Q: What does r²SCAN+rVV10 with independent particles and r²SCAN+rVV10's gap, where absorption reaches 1 per μm give for Cd2ZnTe3 [No. 9]?
A: The absorption onset (α = 1 μm⁻¹) is 1.40 eV.

Q: What does r²SCAN+rVV10 with independent particles and G0W0's gap, where absorption reaches 1 per μm give for NaReP2 [No. 194] (remark: by direct transitions alone, 0.05 eV above the indirect gap)?
A: The absorption onset (α = 1 μm⁻¹) is 1.43 eV.

Task: estimate the r²SCAN+rVV10 with independent particles and r²SCAN+rVV10's gap, where absorption reaches 1 per μm result for K2NaGaP2 [No. 72] (remark: by direct transitions alone, 0.25 eV above the indirect gap).
Answer: absorption onset (α = 1 μm⁻¹) 2.07 eV

Task: estimate the r²SCAN+rVV10 with independent particles and HSE06's gap, where absorption reaches 1 per μm result for GaTeCl [No. 58] (remark: by direct transitions alone, 0.15 eV above the indirect gap).
Answer: absorption onset (α = 1 μm⁻¹) 3.18 eV

Q: What does r²SCAN with independent particles and HSE06's gap, where absorption reaches 1 per μm give for Ba(SCN)2 [No. 15] (gap: HSE06, wavelength: 589, thickness: 500) (remark: by direct transitions alone, 0.30 eV above the indirect gap)?
A: The absorption onset (α = 1 μm⁻¹) is 4.82 eV.

Q: What does r²SCAN+rVV10 with independent particles and HSE06's gap, where absorption reaches 1 per μm give for Sn3I8Cl12 [No. 5] (remark: by direct transitions alone, 0.57 eV above the indirect gap)?
A: The absorption onset (α = 1 μm⁻¹) is 2.29 eV.

Task: estimate the r²SCAN with independent particles and r²SCAN's gap, where absorption reaches 1 per μm result for Mg2CoH5 [I4mm] (remark: by direct transitions alone, 1.40 eV above the indirect gap).
Answer: absorption onset (α = 1 μm⁻¹) 1.59 eV

Q: What does r²SCAN+rVV10 with independent particles and r²SCAN+rVV10's gap, where absorption reaches 1 per μm give for Ca3SbAs [No. 148] (remark: by direct transitions alone, 0.14 eV above the indirect gap)?
A: The absorption onset (α = 1 μm⁻¹) is 1.84 eV.